{"formula": "CaMgAu2Al", "sg": "I-4m2", "xc": "GGA-PBEsol", "bulk modulus [GPa]": 74}
{"formula": "TlGaAlP3", "sg": "P3m1", "xc": "GGA-PBEsol", "bulk modulus [GPa]": 74}
{"formula": "Nb2CSi", "sg": "P63/mmc", "xc": "HSE12", "bulk modulus [GPa]": 234}
{"formula": "Ni4Zn3Al", "sg": "I4/mmm", "xc": "SevenNet-l3i5 (machine-learned potential)", "bulk modulus [GPa]": 156}
{"formula": "HgZnSe2", "sg": "P63mc", "xc": "Stillinger-Weber (force field)", "bulk modulus [GPa]": 59}
{"formula": "BeZn3TeS3", "sg": "R3m", "xc": "PET-MAD-S 1.6 (machine-learned potential)", "bulk modulus [GPa]": 70}
{"formula": "NaBiHf2O6", "sg": "Imm2", "xc": "HISS+SOC", "bulk modulus [GPa]": 136}
{"formula": "La3Se2SF3", "sg": "R32", "xc": "GGA-PBEsol", "bulk modulus [GPa]": 90}
{"formula": "CoNi3Cu2", "sg": "P3m1", "xc": "MACE-MPA-0 (machine-learned potential)", "bulk modulus [GPa]": 183}
{"formula": "Pd2CuAl3", "sg": "P-3m1", "xc": "r²SCAN", "bulk modulus [GPa]": 160}
{"formula": "InAl3N2P2", "sg": "P3m1", "xc": "MACE-MPA-0 (machine-learned potential)", "bulk modulus [GPa]": 99}
{"formula": "ZrRhAg2", "sg": "I4/mmm", "xc": "SevenNet-l3i5 (machine-learned potential)", "bulk modulus [GPa]": 124}
{"formula": "Zn2Sn2PAs3", "sg": "C2", "xc": "GGA-PBEsol", "bulk modulus [GPa]": 64}
{"formula": "SiGe", "sg": "P-6m2", "xc": "r²SCAN", "bulk modulus [GPa]": 85}
{"formula": "PbGe9Si2", "sg": "P3m1", "xc": "PET-MAD-S 1.6 (machine-learned potential)", "bulk modulus [GPa]": 61}
{"formula": "Rb2PbSe2O8", "sg": "R-3m", "xc": "MACE-MPA-0 (machine-learned potential)", "bulk modulus [GPa]": 29}
{"formula": "Ba2ScO4", "sg": "I4/mmm", "xc": "SevenNet-0 (machine-learned potential)", "bulk modulus [GPa]": 86}
{"formula": "ScIn2AlN4", "sg": "R-3m", "xc": "PET-OMAD-S (machine-learned potential)", "bulk modulus [GPa]": 200}
{"formula": "BaMgAu", "sg": "P4/nmm", "xc": "HSE", "bulk modulus [GPa]": 16}
{"formula": "Ga2AlBAs4", "sg": "P3m1", "xc": "GFN1-xTB (tight binding)", "bulk modulus [GPa]": 75}
{"formula": "Ru2Ni2Co", "sg": "Immm", "xc": "PET-OMat-S (machine-learned potential)", "bulk modulus [GPa]": 224}
{"formula": "SrHfIr2Al", "sg": "I-4m2", "xc": "GGA-PBEsol", "bulk modulus [GPa]": 125}
{"formula": "Be3CdZn3Te7", "sg": "R3m", "xc": "GGA-PBEsol", "bulk modulus [GPa]": 52}
{"formula": "BaCaZn2Al2", "sg": "P-3m1", "xc": "GGA-PBEsol", "bulk modulus [GPa]": 45}